Simulation summary

When Ba2CaPd4Sb3 [P-4m2] is calculated with r2SCAN+rVV10, the reflectance dip wavelength is 520 nm and the reflectance at the dip is 33 %.
We ran r2SCAN+U on Ag2CrO2 [P-3m1] and found that its reflectance dip wavelength is 460 nm and its reflectance at the dip is 16 %.
We ran r²SCAN on YbPtAl [Pnma] and found that its reflectance dip wavelength is 520 nm and its reflectance at the dip is 48 %.
When HfAuZn11 [C2/m] is calculated with r²SCAN, the reflectance dip wavelength is 490 nm and the reflectance at the dip is 57 %.
When Au7Al [Fm-3m] is calculated with r²SCAN, the reflectance dip wavelength is 480 nm and the reflectance at the dip is 48 %.
We ran r²SCAN on Mg2InGa [P4/mmm] and found that its reflectance dip wavelength is 700 nm and its reflectance at the dip is 66 %.
When La2Ga3Si [Pmm2] is calculated with r²SCAN, the reflectance dip wavelength is 480 nm and the reflectance at the dip is 41 %.
When Nb2Ni3Zn [Fmmm] is calculated with r²SCAN, the reflectance dip wavelength is 610 nm and the reflectance at the dip is 56 %.
We ran r²SCAN on La2PtCuGe2 [P-6m2] and found that its reflectance dip wavelength is 510 nm and its reflectance at the dip is 29 %.
When Zr2Pd4Pt [C2/m] is calculated with r²SCAN, the reflectance dip wavelength is 580 nm and the reflectance at the dip is 46 %.
When TiNiIrGa [I-4m2] is calculated with r²SCAN, the reflectance dip wavelength is 410 nm and the reflectance at the dip is 50 %.
We ran r²SCAN on Zr2Pd4ZnAl [P-3m1] and found that its reflectance dip wavelength is 630 nm and its reflectance at the dip is 34 %.
We ran r²SCAN on La9Co2In3 [P-3m1] and found that its reflectance dip wavelength is 390 nm and its reflectance at the dip is 47 %.
When SrRh2GeAs [I4mm] is calculated with r²SCAN, the reflectance dip wavelength is 420 nm and the reflectance at the dip is 38 %.
When Ba2Pd2Bi [C2/c] is calculated with r2SCAN+rVV10, the reflectance dip wavelength is 400 nm and the reflectance at the dip is 37 %.
We ran r²SCAN on YNiGa [P-62m] and found that its reflectance dip wavelength is 740 nm and its reflectance at the dip is 48 %.
When MgNiIrSn [F-43m] is calculated with r²SCAN, the reflectance dip wavelength is 480 nm and the reflectance at the dip is 42 %.
We ran r²SCAN on Au4In3Sn [I4/mmm] and found that its reflectance dip wavelength is 740 nm and its reflectance at the dip is 79 %.
We ran r2SCAN+rVV10 on La4P3 [I-43d] and found that its reflectance dip wavelength is 510 nm and its reflectance at the dip is 27 %.
We ran r²SCAN on Zr2AsP [R3m] and found that its reflectance dip wavelength is 460 nm and its reflectance at the dip is 44 %.
When AsP [R-3m] is calculated with r2SCAN+rVV10, the reflectance dip wavelength is 670 nm and the reflectance at the dip is 45 %.
We ran r²SCAN on SrPd2Ag2Al [Cmmm] and found that its reflectance dip wavelength is 490 nm and its reflectance at the dip is 52 %.
When Tl3(SeH)4 [P-1] is calculated with r2SCAN+rVV10, the reflectance dip wavelength is 500 nm and the reflectance at the dip is 18 %.
When LaCu5 [F-43m] is calculated with r²SCAN, the reflectance dip wavelength is 440 nm and the reflectance at the dip is 48 %.